DFT results

Formula & Symmetry & Theory & Remark & Mean Fermi velocity [10⁵ m/s] \\
\hline
BaIrTe & P-6m2 & DFT-HSE06 & doubtful & 5.686 \\
Pt3Rh & Pm-3m & optB86b-vdW & doubtful & 3.079 \\